Formula	Symmetry	Functional	DOS within ~0.4 eV of E_F [states/eV per atom]
CuTh₂	No. 140	DFT-r2SCAN	1.071